* amorphous ternary oxide containing gallium and zinc in a mole ratio of 1 to 1, Zn atom (bonded to 4 O; 3.89 Å from the defect) at an O vacancy (charge +2; the missing O was bonded to 2 Ga and 2 Zn; nearest metals Ga at 2.2 Å, Zn at 2.4 Å, Zn at 2.5 Å, Ga at 2.6 Å and Ga at 3.2 Å): r2SCAN meta-GGA (remark: not checked against measurements; a learned potential made the glass; without the cell's charged background, about 0.2 eV higher per unit of positive charge; with the core hole its sign may differ) initial-state Zn 1s core-level binding energy shift relative to the Zn average in the defect-free film 0.42 eV, initial-state zinc 1s core-electron binding energy minus that of the same atom without the defect -0.03 eV